When the reaction AsH2* → AsH* + H* (decomposition of an adsorbed fragment; the group's H moves to a surface P atom that is three or more bonds from its site, and its As atom bonds to a surface P atom that is three or more bonds from its site) at two bonded surface atoms (Ga-AsH2 and P-H) on otherwise pristine GaP(110) surface (cell area 1.25 nm²) is calculated with r2SCAN+rVV10 (remark: the saddle may be that of another motion), the TS bond length of the new H-P bond is 1.44 Å, the TS bond length of the new As-P bond is 3.42 Å and the TS bond length of the scissile As-H bond is 2.48 Å.